First-principles data

We ran WC on Bi2NbTa in Imm2, no. 44 and found that its volume is 22.5 Å³/atom.